Computed values

HSE predicts that V2Fe in P-3m1 (at 2.5 GPa) has a minimum optical phonon frequency ω_min at the Γ point (imaginary modes negative) of 266.4 cm⁻¹.
r²SCAN predicts that Al4PAs3 in P-4m2 has a minimum optical phonon frequency ω_min at the Γ point (imaginary modes negative) of 90.27 cm⁻¹, a κl,avg (300 K) of 59.97 W/m-K, a lattice thermal conductivity perpendicular to the c axis at 300 K of 64.93 W/m-K, a phonon thermal conductivity along the c-axis at 300 K of 50.06 W/m-K and a mean phonon thermal conductivity κph at 300 K, excluding phonon-isotope scattering of 59.97 W/m-K.
GGA-PBEsol gives ordered In0.75Al0.25Sb0.5As0.5 in No. 160 (+1.2% (0001) biaxial strain) a minimum optical phonon frequency ω_min at the Γ point (imaginary modes negative) of 28.36 cm⁻¹.
r²SCAN predicts that HfInTiZn in No. 99 has a minimum optical phonon frequency ω_min at the Γ point (imaginary modes negative) of 93.75 cm⁻¹.